Computed values

Ti2ReGa2 in P4/mbm, No. 127 by PET-OMat-S (machine-learned potential) -> E_form -0.38 eV atom⁻¹
CdSnSTe in R3m, No. 160 by r2SCAN -> E_form -0.40 eV atom⁻¹
LaCoGa5 in P4/mmm, No. 123 by LDA (remark: doubtful: it includes the strain energy of another functional's geometry) -> E_form -0.46 eV atom⁻¹
LaNiRhSn2 in P4/nmm by PBEsol -> E_form -0.71 eV atom⁻¹